First-principles data

| crystal | system | method | remark | ΔE for filling V_O with ½N2 (q = +2 → -1, EF = E_CBM, negative if favorable) [eV] | ΔE for filling V_O with ½N2 (q = 0 → -1, EF = E_CBM, negative if favorable) [eV] |
|---|---|---|---|---|---|
| one N atom replacing one O atom in amorphous In-Zn oxide (In:Zn atomic ratio 5:1) | averaged over sites | HSE | a learned potential made the glass; not checked against measurements, and a related check on crystals missed; the sites that gave a value needn't be typical | 2.18 | 1.27 |